Formula, Symmetry, System, Functional, Remark, Result
amorphous indium gallium zinc oxide with an atomic ratio of In:Ga:Zn = 4:1:1, -, "O atom (bonded to 4 In; 3.10 Å from the defect) at interstitial H (charge -1; as H on metal; nearest metals In at 1.8 Å, In at 1.9 Å, Zn at 3.1 Å, In at 3.3 Å and Ga at 3.3 Å)", r²SCAN, "not checked against measurements; a learned potential made the glass; usually not the lowest form at this charge; without the cell's charged background, about 0.2 eV higher per unit of positive charge; with the core hole its sign may differ", "O 1s binding energy shift without final-state effects, relative to the O average in the defect-free film 0.15 eV; initial-state chemical shift of the O 1s XPS binding energy from the same atom's defect-free value 0.13 eV"
a-Si₃N₄ with 4.3 NH₂/nm² and 4.3 NH/nm², -, "etch step (*N)SiF3 + H2O(g) → *NH + SiF3(OH)(g) (H2O breaking the last Si-N back bond; once the site has reacted with 2 HF; the site also has a dative bond to *NH2), at the Si that starts bonded to F at 1.61, F at 1.61, F at 1.63, N at 1.73 and N at 2.15 Å, whose 1.73 Å bond breaks, 1.16 nm² cell", r2SCAN+rVV10, "this method missed its lab check on barriers; its edge-sharing tetrahedra may be unusually reactive; one patch of a glass that a learned potential made; one site of one small amorphous model; the surface is metastable, as it has a lower form", activation energy E_a with respect to the adsorbed reactant state 1.15 eV; ΔE‡ measured from the separated reactants 0.69 eV; backward barrier from the surface-bound products 1.51 eV
"TiN(111), with a full layer of F in the places of the next N", -, -, RPBE, an idealized termination, workfunction 4.54 eV
amorphous form of InGaZnO₄, -, "O atom (bonded to 2 In and 1 Ga; 2.79 Å from the defect) at an O vacancy (charge 0; the missing O was bonded to 2 Ga and 1 Zn; nearest metals Ga at 1.4 Å, Ga at 1.5 Å, Zn at 2.8 Å, In at 2.9 Å and In at 3.4 Å)", r²SCAN, not checked against measurements; a learned potential made the glass; includes a lasting rearrangement of the glass; with the core hole its sign may differ, "O 1s binding energy shift without final-state effects, relative to the O average in the defect-free film 0.04 eV; initial-state chemical shift of the O 1s XPS binding energy from the same atom's defect-free value -0.08 eV"
tetragonal polymorph of ZrO₂ (P42/nmc) with 12.5% of its cation sites taken by Al and 6.25% by Mo, -, "stress-free, one quasi-random Zr26Al4Mo2O64 cell", HSE06, "the same calculation in r2SCAN+rVV10 missed its lab check; the tetragonal cell is distorted, and is tetragonal only on average", mean static k value at fixed strain 29.4; lowest principal static κ at fixed strain 18.9; intermediate principal static κ at fixed strain 30.6; largest principal static dielectric constant at fixed strain 38.8
gas-phase reaction Rh(allyl)(cod) + NH3 → Rh(NH2)(cod) + propene, -, "cod: 1,5-cyclooctadiene", transition-state theory on ωB97M-V//PBE0-D3(BJ), not checked against measurements; the saddle lies below the separated products; the barrier from the reactants' complex may be much higher, log10 of the reaction frequency per molecule (s⁻¹) in 100 Pa of co-reactant at 200 °C -7.2; log10 of the reaction frequency per molecule (s⁻¹) in 100 Pa of co-reactant at 300 °C -5.6; log10 of the reaction frequency per molecule (s⁻¹) in 100 Pa of co-reactant at 400 °C -4.4
anatase TiO2, I41/amd, "Zn on Ti's site, charge -2, atom: O with 2 Ti at 1.86 Å and 1 Zn at 2.17 Å, 2.2 Å from the defect", r²SCAN, -, net Bader charge on O in the ground state -1.14 e; O Bader charge variation ΔQ with respect to the perfect lattice 0.03 e
MIM structure with a monoclinic ZrO₂(010) dielectric and TiN(001) electrodes, -, Zr atom (bonded to 6 O at 2.05 to 2.21 Å; 3.5 Å into the monoclinic ZrO2(010) from the electrode's outer plane) in a stack, PBEsol ΔSCF on r2SCAN geometries, "atoms' shifts narrowly missed their lab check; one small model of the interface; the stack has a lower, rebuilt form; the stack's own moments are left out; a final state screened by an electron from the metal, up to 1 eV under the poorly screened one; the oxide's binding energies are probably too high", "Zr 3d binding energy relative to gas-phase ZrF₄ (solid referenced to the Fermi level, gas to the vacuum level) -9.02 eV"